Simulation summary

Ti₂CoNiPt₄Al₄ [Cm] was studied in DFT-PBEsol, where its formation energy equals -0.76 eV/atom.

CoGa2Al6 [P-62m] was studied in r2SCAN+rVV10, where its formation energy equals -0.12 eV/atom.

Within DFT-r2SCAN, MgSO₄ (magnesium sulfate) [I4₁/amd] is found to have a formation energy of -2.06 eV/atom. In experiments on MgSO4 (orthorhombic), the formation enthalpy is -1284.9 kJ/mol (298 K).

Ag₃AuIn₈ [Ibam] was studied in r2SCAN+rVV10 (remark: doubtful: it includes the strain energy of another functional's geometry), where its formation energy equals -0.08 eV/atom.

NiB (nickel monoboride) [Cmcm] was studied in DFT-PBEsol, where its formation energy equals -0.30 eV/atom. As measured, NiB (Cmcm) has a formation enthalpy of -46.4 kJ/mol (orthorhombic, 298 K).

Cs₃KAg₂As₂ [Pm] was studied in MACE-MPA-0 (machine-learned potential), where its formation energy equals -0.36 eV/atom.

BaSrAg₄Sn₂S₄Se₄ [P2] was studied in PET-OMAD-S (machine-learned potential), where its formation energy equals -0.72 eV/atom.

Within SevenNet-0 (machine-learned potential), CuGaOS [P2₁/c] (remark: doubtful: it relaxed to a cell whose proportions differ from the given one's by over 8%) is found to have a formation energy of -0.93 eV/atom.

Within LAK, Al4PN3 [Pm-3m] is found to have a formation energy of -0.53 eV/atom.

Ti6AuGa5 [Immm] was studied in PET-MAD-S 1.6 (machine-learned potential), where its formation energy equals -0.52 eV/atom.

Pt2B [P63/mmc] was studied in optPBE-vdW (remark: doubtful: it includes the strain energy of another functional's geometry), where its formation energy equals -0.13 eV/atom.

Within DFT-PBEsol, Sc₃AlSe₄Te₂ [C2] is found to have a formation energy of -1.27 eV/atom.

Within DFT-r2SCAN, ScCo₄Sb₂ [P4₂/mnm] is found to have a formation energy of -0.16 eV/atom.

Within DFT (LDA), La4Al3Ga [C2/m] (remark: doubtful: it includes the strain energy of another functional's geometry) is found to have a formation energy of -0.43 eV/atom.

Ru4Rh [P-3m1] was studied in MACE-MPA-0 (machine-learned potential), where its formation energy equals 0.00 eV/atom.

Within rMS-RPBEl, Ti₂Pt₂Pd [P4/mbm] (remark: doubtful: it includes the strain energy of another functional's geometry) is found to have a formation energy of -0.85 eV/atom.